DFT results

iPrOH adsorbed on α-cristobalite SiO2(101) with 4.9 Si-CH3 per nm², associative (non-dissociative) adsorption at 0.61 nm⁻²
functional: r2SCAN+rVV10
shortest hydrogen bond (O-H···O, from the adsorbate's H to the acceptor): 2.11 Å